Task: estimate the PBEsol result for NbN in P-62m.
Answer: electronic DOS in a window of about ±0.4 eV centered on the Fermi energy 0.171 states/eV per atom and maximum zone-centre vibrational frequency of the computational cell 675.2 1/cm

Task: estimate the LDA result for B2 CoAl in Pm-3m.
Answer: electronic DOS in a window of about ±0.4 eV centered on the Fermi energy 0.483 states/eV per atom

Task: estimate the PBEsol result for MnRhBi in F-43m.
Answer: electronic DOS in a window of about ±0.4 eV centered on the Fermi energy 0.700 states/eV per atom, spin polarization P close to the Fermi level 6.91 %, maximum zone-centre vibrational frequency of the computational cell 191.8 1/cm and max. atomic spin moment m<sub>s</sub> 3.700 Bohr magnetons

Task: estimate the HSE06 result for Zr<sub>5</sub>VAu<sub>2</sub> in P-4m2 (remark: not the ground state).
Answer: electronic DOS in a window of about ±0.4 eV centered on the Fermi energy 0.538 states/eV per atom, spin polarization P close to the Fermi level -6.21 %, maximum zone-centre vibrational frequency of the computational cell 240.4 1/cm, max. atomic spin moment m<sub>s</sub> 2.490 Bohr magnetons and energy relative to the composition-weighted average of V<sub>3</sub>Au and Zr<sub>3</sub>Au in their Pm-3n forms -45.76 meV per atom

Task: estimate the r²SCAN result for AlCd in P-3m1 (superlattice, 4/4 stacking).
Answer: electronic DOS in a window of about ±0.4 eV centered on the Fermi energy 0.354 states/eV per atom

Task: estimate the TM result for HfMoGe in Pnma (+4.5% equibiaxial strain in (100)).
Answer: electronic DOS in a window of about ±0.4 eV centered on the Fermi energy 0.506 states/eV per atom

Q: What does AM05 give for Pd<sub>9</sub>AlIn<sub>2</sub> in Immm?
A: The electronic DOS in a window of about ±0.4 eV centered on the Fermi energy is 0.550 states/eV per atom.

Task: estimate the optB88-vdW result for HfTa3Nb2C6 in P3m1.
Answer: electronic DOS in a window of about ±0.4 eV centered on the Fermi energy 0.314 states/eV per atom

Q: What does optB88-vdW give for CdNS<sub>3</sub> in R-3?
A: The electronic DOS in a window of about ±0.4 eV centered on the Fermi energy is 0.172 states/eV per atom.

Task: estimate the r²SCAN result for Cr<sub>3</sub>WSb<sub>8</sub> in P422 (-2.4% equibiaxial strain in (110)).
Answer: electronic DOS in a window of about ±0.4 eV centered on the Fermi energy 0.505 states/eV per atom, spin polarization P close to the Fermi level 23.60 %, max. atomic spin moment m<sub>s</sub> 3.751 Bohr magnetons, strain energy per atom 12.01 meV per atom and mean in-plane stress (negative in compression) -3.815 GPa

Task: estimate the r²SCAN+D3(BJ) result for PtTiNb<sub>2</sub>S<sub>8</sub> in P3m1.
Answer: electronic DOS in a window of about ±0.4 eV centered on the Fermi energy 0.364 states/eV per atom

Task: estimate the AM05 result for NbW2Mo9 in Immm (+1.5% biaxial strain in the (010) plane).
Answer: electronic DOS in a window of about ±0.4 eV centered on the Fermi energy 0.589 states/eV per atom